Calculated properties

We ran HSE06 on the point defect B_Be in tetragonal BeZn₃Se₄ (I-42m, no. 121) (1 in 4) (remark: doubtful: it includes the strain energy of another functional's geometry) and found that its substitution energy is 4.1 eV.
When the point defect Mn_Al (site 1 of 3) in h-TiAl₂ (1 in 24) is calculated with HSE06, the substitution energy is 0.6 eV.
When the point defect I_Se in rocksalt scandium monoselenide (Fm-3m, no. 225) (1 in 16) is calculated with PET-MAD-S 1.6 (machine-learned potential), the substitution energy is 2.7 eV.
When Pb substituting for Sn in Mg4Au2Sn (R-3m) (1 in 4) is calculated with PBEsol, the substitution energy is 0.3 eV.
When the point defect Rb_Ba in tetragonal Ba₂IrO₄ (I4/mmm, no. 139) (1 in 10) is calculated with PBEsol, the substitution energy is 2.8 eV.
When the point defect Au_Ru in L12 NbRu₃ (1 in 24) is calculated with r²SCAN, the substitution energy is -0.1 eV.
When the point defect Ta_Ca in rhombohedral CaYS₂ (R-3m, no. 166) (1 in 7) is calculated with r²SCAN, the substitution energy is 4.6 eV.
We ran optB88-vdW on the point defect Zn_W in tetragonal tungstia (P-42₁m, no. 113) (1 in 8) (remark: doubtful: it includes the strain energy of another functional's geometry) and found that its substitution energy is 11.0 eV.
When Ta substituting for Zn in chalcopyrite ZnSnP2 (I-42d) (1 in 8) is calculated with r²SCAN, the substitution energy is 2.0 eV.
We ran r²SCAN on the point defect Si_Ga (next to 2 Ga, 3 Hf and 4 Zr) in monoclinic HfZrGa₂ (Cc, no. 9) (1 in 16) and found that its substitution energy is -0.6 eV.
When the point defect C_Ge in hexagonal GST147 (1 in 4) is calculated with PET-OMat-S (machine-learned potential) (remark: doubtful: it includes the strain energy of another functional's geometry), the substitution energy is 4.2 eV.
We ran HSE06 on the point defect Sn_Si (site 3 of 8) in monoclinic Si₈CGe₇ (Pm, no. 6) (1 in 16) and found that its substitution energy is 0.9 eV.